Simulation summary

## Sc2PdAgGa4 (space group Amm2)
r2SCAN results
imaginary part of the interband dielectric function at 3 eV: 14
imaginary part of the interband dielectric function at 5 eV: 8.5

## In$_{12}$Ga$_{7}$Sn (space group R-3)
r2SCAN results
per-atom electron population of the occupied Ga(4p) states: 1.9
occupied Ga 4p band center relative to the Fermi level: -3.50 eV
per-atom electron population of the occupied Sn(5s) states: 1.4
occupied Sn 5s band center relative to the Fermi level: -6.70 eV
per-atom electron population of the occupied Sn(5p) states: 2.3
occupied Sn 5p band center relative to the Fermi level: -3.43 eV

## Sr$_{2}$Ti$_{6}$O$_{11}$N$_{2}$ (space group Cm)
r2SCAN results
atomic volume: 12 A^3/atom

## C$_{11}$H$_{12}$ClO$_{4}$P (space group P-1)
r2SCAN+rVV10 results
electron mass parallel to the b-axis: 1.3 m_e
electron effective mass along a direction 2° from [100]: 27 m_e

## NaBa$_{3}$NpO$_{6}$ (space group R-3c)
r2SCAN+U results
energy above the ground-state hull: 0.0 meV/atom
crystallographic density D$_{x}$: 6.50 g cm⁻³

## FrSeF6 (space group R-3m)
r2SCAN shifted to the HSE06 gap results
computed blueshift of the absorption onset from the bandgap: 0.14 eV
threshold energy for direct absorption of 10 per micrometer: 1.92 eV
α at 589 nm (direct transitions only): 0.00 per μm
ideal PCE at 0.5 μm absorber thickness (direct transitions only): 3.0 %

## Tl$_{3}$InV$_{2}$Cl$_{9}$ (space group C2/m)
r2SCAN+U+rVV10 results
formation enthalpy: -1.3 eV per atom

## Pd$_{3}$PtAl$_{4}$ (space group R3)
r2SCAN results
Pd 4d PDOS at E$_{F}$ (states/eV/Pd atom): 0.12
Pt 5d PDOS at E$_{F}$ (states/eV/Pt atom): 0.17
Al 3p PDOS at E$_{F}$ (states/eV/Al atom): 0.23